First-principles data

Calculations on a Zn–S defect pair (Zn_Ga–S_O) in beta-Ga2O3 (C2/m) (charge -1, on the O site with 3 Ga at 1.84 to 1.94 Å and the Ga site with 4 O at 1.84 to 1.87 Å, atom: S with 1 Zn at 2.21 Å, 2 Ga at 2.25 Å and 4 O at 2.85 to 2.86 Å, part of the defect) with PBEsol ΔSCF on r2SCAN geometries (remark: such values missed their lab check, which had only other elements) yield a S 2p XPS chemical shift vs. S on the O site (q = 0) of -0.71 eV.

With PBEsol ΔSCF on r2SCAN+rVV10 geometries, we obtain for a surface O atom (bonded to Ge, and to W of the adsorbate; level with the adsorbate-free surface's top heavy atom) beside the adsorbed product of the step O-H* + WF6 → O-WF5* + HF on germanium (100) surface (2×1) whose dimers each carry one hydrogen atom and one OH group, with all the groups on the same side of the row (coverage 0.78 per nm²) (remark: its lab check passed, but had no case like this; the product may have lower forms; less sure, as electrons probably drifted into a level that the hole pulls down) an O 1s binding energy (referenced to the vacuum level of the adsorbate-free surface, calibrated to one measured line) of 536.40 eV.

Calculations on a Si atom (bonded to 1 O at 1.64 Å, 1 N at 1.74 Å and 2 Si at 2.34 to 2.36 Å; bonded to the added O; 1.2 Å into the Si from the interface) at a regular Si-Si bond with added O (charge 0; 1.1 Å into the Si from the interface) in a stack of nitrided SiO2 on Si(001) with HSE06 (remark: one small model of the interface) yield a q_Si (IAO, ground state) of 0.94 e.

With r2SCAN, we obtain for an H atom (of a hydroxyl; nearest O at 0.988 and 2.84 Å; its O has Zn at 2.01 Å (which has 4 O), Zn at 2.09 Å (4 O), In at 2.24 Å (5 O); H at 1.50 Å) at two interstitial H from a split H2 (charge 0; as one H on metal and a hydroxyl; the metals nearest to either H are Zn at 1.6 Å, Zn at 2.4 Å, Zn at 2.5 Å, In at 2.6 Å and In at 2.7 Å) in amorphous In-Zn oxide (In:Zn = 1:5) (remark: such values missed their lab check, which had only other elements; a learned potential made the glass; includes a lasting rearrangement of the glass) a quadrupolar coupling C_Q(²H) of 0.229 MHz and a quadrupolar asymmetry parameter ηQ of 0.01.

With r2SCAN+rVV10, we obtain for adsorbed InCl3 on a bare monoclinic HfO2 (-111) surface (coverage 0.76 per nm², intact) a min. d(Cl–Hf), adsorbate Cl to surface Hf of 2.70 Å, a min. d(In–O), adsorbate In to surface O of 2.04 Å and a largest Δr(In–Cl) upon adsorption of 0.170 Å.

With r2SCAN, we obtain for Os diffusing by the vacancy mechanism in cubic Al2Au (Fm-3m) (on Al's site, paired with a vacancy of Al) (remark: this method missed its lab check) an Ea for diffusion at constant cv of 0.98 eV.

With r2SCAN+rVV10 on rev-vdW-DF2 geometries, we obtain for an ordered monolayer of the phosphonic acid C6H2F5O3P (R-PO(OH)2 → RPO3H* + ½ H2, R = pentafluorophenyl) on bare Mo(110) (remark: not checked against measurements; a small difference, which magnifies errors) a ΔE_rxn per additional molecule for a coverage change from 2.86 to 3.58 nm⁻² (exothermic if negative) of -3.7 eV and a ΔE_rxn per additional molecule for a coverage change from 3.58 to 4.09 nm⁻² (exothermic if negative) of -4.7 eV.

With PBEsol, we obtain for the band of the symmetric N-H stretch of weakly hydrogen-bonded NH2 bonded to Hf and Si (the lower in wavenumber of 2 such; one mode per cell) at the reacting site after the step N-HfCl2(NH2)* + NH3 → N-HfCl(NH2)2* + HCl (earlier: HfCl4 binds at N-H and loses Cl as HCl, then NH3 replaces the grafted group's Cl with NH2, releasing HCl) on β-Si3N4(0001) with 6.0 NH2 and 6.0 NH per nm² (1.5 nm² cell) (remark: the product may have lower forms) a ⟨d⟩ of the stretching bonds of 1.033 Å.

Calculations on tin substituting for gallium together with added fluorine near the amorphous HfO2/amorphous InGaZnO4 interface (6.2 Å into the amorphous InGaZnO4 from interface 1) with HISS (remark: one site in one model; not checked against measurements) yield a binding energy of F relative to a free F atom (positive if bound), Fermi level at the VBM of amorphous InGaZnO4 of 0.38 eV, an energy released on binding a free F atom, with the Fermi level at mid-gap of amorphous InGaZnO4 of 2.16 eV and an energy gain on capture of a free F atom (positive if bound), Fermi level at the a-InGaZnO4 conduction band minimum of 3.93 eV.

With G0W0@ωB97X-D3(BJ)//ωB97X-D3(BJ), we obtain for gaseous CHFBrI (name: bromofluoroiodomethane) (remark: not checked against measurements) a binding energy of the occupied level numbered 9 from the HOMO, degenerate sets counted once of 21.2 eV, a binding energy of the occupied level numbered 10 from the HOMO, degenerate sets counted once of 23.2 eV, a binding energy of the occupied level numbered 11 from the HOMO, degenerate sets counted once of 26.1 eV and a binding energy of the occupied level numbered 12 from the HOMO, degenerate sets counted once of 38.7 eV.

With LDA on PBEsol geometries, we obtain for antisite disorder in Zr3Al (Pm-3m) (long-range order parameter 0.74, where 1 is ordered and 0 random) a DOS at EF of 0.95 states/(eV atom) and an energy per atom relative to the perfect crystal of 0.074 eV per atom.

Calculations on a vacancy–Si defect pair (v_In–Si_Ga) in monoclinic ZnGaInO4 (P2/m) (with its cations ordered, on the In site with 6 O neighbours at a mean 2.19 Å, net spin 2 μB at charge 0 and 1 μB at charge -1) with DD-r2SCAN (remark: one charge is never the lowest (negative U); the same atoms are lower as another defect; from an extrapolated curve; such barriers missed their lab check, and real ones can be far lower) yield a classical activation energy for electron capture at charge 0, from the CC diagram of 0.22 eV and a hole capture barrier Eb (classical, CCD, initial charge state q = -1) of 0.07 eV.

With r2SCAN+rVV10, we obtain for the band of the O-H stretch of hydrogen-bonded OH bonded to Si (the lower in wavenumber of 2 such; one mode per cell) at the reacting site after the step Hf-O-H* + AlMe3 → Hf-O-AlMe2* + CH4 (earlier: HfCl4 binds at O-H and loses Cl as HCl, then H2O replaces the grafted group's Cl with OH, releasing HCl (three times)) on alpha-cristobalite SiO2 (101) surface carrying 4.9 × 10¹⁴ single silanols/cm² (1.6 nm² cell) (remark: not checked against measurements; the product may have lower forms) an infrared intensity I⊥ (per cell, field perpendicular to the surface plane) of 390 km/mol.

Calculations on CHCCHC adsorbed on Al/Ru-terminated RuAl(110) with rev-vdW-DF2 (remark: this method missed its lab check) yield a formation energy ΔEf with respect to gaseous CH4 and H2 of 4.58 eV.

Calculations on an ordered monolayer of the carboxylic acid C9H18O2 (R-COOH → RCOO* + H*, R = octyl, H* on a surface anion) on bare m-ZrO2(001) surface with rev-vdW-DF2 (remark: not checked against measurements; the surface may rebuild to a lower form; a small difference, which magnifies errors; at one density or more, includes a rearrangement of the surface) yield a ΔE_rxn per additional molecule for a coverage change from 2.48 to 3.73 nm⁻² (exothermic if negative) of -2.6 eV.

With r2SCAN+rVV10, we obtain for the reaction SnH4(g) + H* → SnH3* + H2(g) (exchange with a surface group; the molecule's Sn atom gives one of its own H atoms to the leaving group, and takes the surface's) at a surface Si atom on H-covered Si(111) (1.15 nm² cell) (remark: not checked against measurements) an E_act (adsorbed reactants → TS) of 1.99 eV, a transition state energy ETS referenced to the non-interacting reactants of 1.84 eV, an activation barrier for the reverse reaction, starting from the adsorbed products of 2.34 eV and an overall energy barrier including desorption (largest rise from any state to a subsequent one) of 1.99 eV.